First-principles data

Compound	Symmetry	System	Functional	Result
LiPtRhO4	P21/m	-	r2SCAN	K_0 120 GPa
(100) tetragonal Na3SrNb4O12 surface	P42mc	-	r2SCAN	surface energy 1.14 J/m²
trigonal Ba2Au7Pb12	P-3	-	r2SCAN	volume per atom 28.1 Å³/atom
cubic Mn3Co20B6	Fm-3m	H interstitial	r2SCAN	difference in total cell magnetic moment (with minus without one interstitial H atom) -0.34 μB; decrease in total magnetic moment on adding one H atom 0.34 μB